Calculated properties

Q: What does RPBE on r²SCAN geometries give for one impact of a neutral 75 eV Ar atom on single MoS2 sheet (incident along the normal, aimed at a point 0.1 Å from the middle of the widest gap between the top atoms, on a line that passes 1.73 Å from S at the top and 1.87 Å from S at the top, slab at 0 K, at the moment of the greatest force on the projectile) (remark: not checked against measurements; one trajectory, not a mean)?
A: The E_pot − E_pot(slab at rest, projectile at ∞) is 13.35 eV.

Q: What does r²SCAN+rVV10 on r²SCAN geometries give for one impact of a neutral 8 eV He atom on pristine W(100) (incident along the normal, on a line that passes 1.19 Å from W at the top and 1.11 Å from W 1.5 Å below the top, slab at 0 K, at the moment of the greatest force on the projectile) (remark: not checked against measurements; one trajectory, not a mean)?
A: The E_pot − E_pot(slab at rest, projectile at ∞) is 3.96 eV.

Q: What does r2SCAN give for one impact of a neutral 35 eV Ar atom on rearranged form of amorphous SiO2 with F (incident along the normal, aimed at a point 0.1 Å from the middle of the widest gap between the top atoms, on a line that passes 1.84 Å from F 0.5 Å below the top and 1.56 Å from O 1.2 Å below the top, slab at 0 K, at the moment of the greatest force on the projectile) (remark: not checked against measurements; one trajectory, not a mean; a learned potential made the glass)?
A: The E_pot − E_pot(slab at rest, projectile at ∞) is 17.03 eV.

Task: estimate the r2SCAN result for one impact of a neutral 48 eV Ar atom on graphite(0001) slab (incident along the normal, on a line that passes 0.08 Å from C at the top and 1.36 Å from C at the top, slab at 0 K, at the moment of the greatest force on the projectile) (remark: not checked against measurements; one trajectory, not a mean).
Answer: E_pot − E_pot(slab at rest, projectile at ∞) 21.97 eV

Q: What does RPBE on r²SCAN geometries give for one impact of a neutral 15 eV Ar atom on structurally reorganized variant of NH2- and NH-bearing amorphous Si3N4 (incident along the normal, aimed at a point 0.1 Å from the middle of the widest gap between the top atoms, on a line that passes 1.87 Å from H 2.1 Å below the top and 0.54 Å from N 3.1 Å below the top, slab at 0 K, at the moment of the greatest force on the projectile) (remark: not checked against measurements; one trajectory, not a mean; a learned potential made the glass)?
A: The E_pot − E_pot(slab at rest, projectile at ∞) is 6.66 eV.

Q: What does r2SCAN give for one impact of a neutral 25 eV Ar atom on surface obtained by adding 10.2 Cl atoms per nm² to pristine Si(100) with tilted dimers in p(2×2) order (incident along the normal, on a line that passes 1.95 Å from Cl 1.1 Å below the top and 1.75 Å from Si 4.3 Å below the top, slab at 0 K, at the moment of the greatest force on the projectile) (remark: not checked against measurements; one trajectory, not a mean)?
A: The E_pot − E_pot(slab at rest, projectile at ∞) is 13.86 eV.

Q: What does r2SCAN give for one impact of a neutral 15 eV Ar atom on clean monoclinic HfO2(-111) surface (incident along the normal, aimed at a point 0.1 Å from the middle of the widest gap between the top atoms, on a line that passes 0.30 Å from O 2.0 Å below the top and 1.78 Å from Hf 1.5 Å below the top, slab at 0 K, at the moment of the greatest force on the projectile) (remark: not checked against measurements; one trajectory, not a mean)?
A: The E_pot − E_pot(slab at rest, projectile at ∞) is 10.24 eV.

Q: What does RPBE on r²SCAN geometries give for one impact of a neutral 4 eV Xe atom on pristine Pt(111) (incident angle 45° (0° = normal), undeflected path 0.44 Å from one Pt and 1.89 Å from a second, both in the topmost layer, sample at 0 K, frame with the highest force on the projectile) (remark: not checked against measurements; one trajectory, not a mean)?
A: The E_pot − E_pot(slab at rest, projectile at ∞) is 2.24 eV.

Q: What does r²SCAN+rVV10 on r²SCAN geometries give for one impact of a neutral 25 eV Ne atom on bare Cu(111) (incident along the normal, aimed at a point 0.1 Å from the highest Cu atom, on a line that passes 0.10 Å from Cu at the top and 1.36 Å from Cu 2.1 Å below the top, slab at 0 K, at the moment of the greatest force on the projectile) (remark: not checked against measurements; the pseudopotentials make the closest collision's repulsion too low; one trajectory, not a mean)?
A: The E_pot − E_pot(slab at rest, projectile at ∞) is 19.11 eV.

Task: estimate the r2SCAN result for one impact of a neutral 25 eV F atom on pristine Ru(0001) (incidence: normal, aim offset: 0.1 Å from the highest Ru, impact parameters: 0.10 Å (Ru, top) and 1.48 Å (Ru, 2.0 Å below top), slab: 0 K, frame: max. force on projectile) (remark: not checked against measurements; one trajectory, not a mean).
Answer: E_pot − E_pot(slab at rest, projectile at ∞) 20.88 eV